Computed values

Q: What does HISS give for a missing As atom adjacent to substitutional Zn on the Ga site in GaAs (total magnetic moment 1 μB for q = +1 and 0 μB for q = 0, metastable configuration at q = 0) (remark: one charge is never the lowest (negative U); this method missed its lab check)?
A: The (+/0) defect level above the top of the valence band is 0.40 eV and the (+/0) defect level below the bottom of the conduction band is 1.31 eV.

Task: estimate the RPBE on rescaled rev-vdW-DF2 geometries result for subsurface interstitial N under the Al/Rh-terminated RhAl(110) surface (the most weakly bound atom of an adsorbed layer of 5.3 N atoms/nm² (4 per cell), with the others left on the surface, most stable site 2.15 to 4.3 Å deep) (remark: the same calculation in rev-vdW-DF2 missed its lab check on pure metals; reference state: metastable, as a structure with two adatoms bonded lies lower).
Answer: E_rel with respect to N_ads 2.11 eV

Task: estimate the r²SCAN-D4//ωB97X-D3(BJ) result for the gas-phase dissociative electron attachment e⁻ + CoCp(CO)(py) → Co(CO)(py) + Cp⁻ (py: pyridine) (remark: not checked against measurements; a ground state's spin is unsure).
Answer: thermodynamic threshold (T = 0 K) 0.97 eV

Q: What does binary-encounter-Bethe (BEB) theory on G0W0 levels//ωB97X-D3(BJ) give for gaseous Au(N2) (name: (dinitrogen)gold) (remark: not checked against measurements)?
A: The total cross section for ionization by electron impact at 70 eV is 9.98 Å², the total cross section for ionization by electron impact at 100 eV is 9.87 Å², the total cross section for ionization by electron impact at 200 eV is 8.15 Å², the total cross section for ionization by electron impact at 500 eV is 4.98 Å² and the total cross section for ionization by electron impact at 1000 eV is 3.07 Å².

Task: estimate the r²SCAN+rVV10 result for the reaction MoOCl4 → MoOCl3* + Cl* (dissociative adsorption) on adsorbate-free Rh(111) (surface supercell of 0.99 nm²) (remark: not checked against measurements; r2SCAN+rVV10's magnetism here may be an artefact).
Answer: pre-reaction adsorption energy, negative when bound -4.07 eV, energy of reaction, from isolated reactants to product -4.51 eV and reaction energy ΔE, separated reactants → product, at the most favorable site found -4.71 eV

Q: What does rev-vdW-DF2 give for a subsurface O interstitial in CoSi2(110) (Co/Si termination) (weakest-bound O at 9.9 atoms/nm² (8/cell), most stable subsurface site at depth ≤ 2.15 Å, others still adsorbed) (remark: this method missed its lab check on pure metals; metastable, as a structure with a displaced host atom lies lower)?
A: The E_rel with respect to O_ads is 0.92 eV.

Q: What does TASK give for C interstitial near the nitrided SiO2/4H-SiC interface on the polar (0001) and (000-1) faces (1.8 Å into the amorphous SiO2 from interface 1, the Si face, (0001), of 4H-SiC against nitrided SiO2, bonded to 1 C + 1 H at charge +2, bonded to 1 C + 2 Si at charge -2) (remark: one site in one model; its rebonding leaves an atom further out short of a bond; the defect moves or rebonds away from this site; not converged with the cell's size; the same calculation in HSE06 missed its lab check)?
A: The thermodynamic transition level ε(+2/0) relative to the 4H-SiC valence band maximum is 0.31 eV.

Task: estimate the r²SCAN ΔSCF on r²SCAN+rVV10 geometries result for a surface Hf atom (bonded to 4 O and 2 F, and to Cl of the adsorbate; 3.3 Å below the adsorbate-free surface's top heavy atom) beside reacted SiCl4 (split into Cl3Si (on O) and Cl (on Hf)) on amorphous HfO2 with 6.7 F atoms/nm² (surface coverage 0.84 nm⁻²) (remark: its lab check passed, but had no case like this; one small patch, and a learned potential made the glass; the surface is metastable, as it has a lower form; its calibration, in a metal, may not carry over; other products may be lower; less sure for a transition metal in a compound).
Answer: Hf 4f7/2 binding energy (referenced to the vacuum level of the adsorbate-free surface, calibrated to one measured line) 22.49 eV

Q: What does transition-state theory on r²SCAN+rVV10 give for the reaction La-O + CH3OH → La-OCH3 + H-O of one molecule with one La-O bond in amorphous LaAlO3 (at one 2.68 Å bond picked as typical, with the attacked La bonded to 6 O, and the leaving O to 1 Al and 3 La at angles of 92°, 100° and 141° to the bond) (remark: not checked against measurements; a learned potential made the glass; other bonds change too; may be several orders of magnitude too high; the search is unsure in glasses with a metal; the attacked bond doesn't fully break; no tunnelling or back reaction)?
A: The base-10 logarithm of the unimolecular rate constant in s⁻¹ for reaction of the pre-reactive complex at 25 °C is -0.4 and the log10 of the rate in s⁻¹, normalized per bond, at the equilibrium gas loading for 1 bar and 25 °C is -43.2.

Task: estimate the HISS result for substitutional N on the O site in rutile GeO2 (total magnetic moment 0 μB for q = +5 and 1 μB for q = +4, metastable configuration at q = +5) (remark: it has rearranged away from the named sites; the same atoms are lower as another defect; an unsure charge correction; such values missed their lab check).
Answer: Franck–Condon relaxation energy in charge state +5 after a vertical transition from charge state +4 1.77 eV, Huang–Rhys factor in charge state +5, starting from the geometry of charge state +4 39, effective vibrational energy ħΩ of the charge +5 state along the +5/+4 configuration coordinate 41 meV, Franck–Condon relaxation energy in charge state +4 after a vertical transition from charge state +5 1.80 eV, Huang–Rhys factor in charge state +4, starting from the geometry of charge state +5 38 and effective vibrational energy ħΩ of the charge +4 state along the +5/+4 configuration coordinate 43 meV

Task: estimate the r²SCAN + one-dimensional multiphonon theory with HSE06 coupling result for Y on Al's site next to a vacancy of O in alpha-Al2O3 in R-3c (net spin 0 μB at charge +2 and 1 μB at charge +1, in a metastable form at charge +1) (remark: other routes probably dominate; such values missed their lab check badly, and real capture can be far faster).
Answer: electron capture cross-section σn at room temperature via direct multiphonon emission, defect charge q = +2 before capture 5.9e-23 cm²

Task: estimate the r²SCAN+rVV10 result for monoclinic P21/c ZrO2 with uncompensated V_O on 3.12% of the O sites (lattice-matched to the (111) plane of the polar phase at 0% biaxial strain, in its own lowest-energy orientation, Zr32O62 supercell) (remark: the monoclinic phase is strongly distorted).
Answer: Bader charge of Zr (average) 2.62 e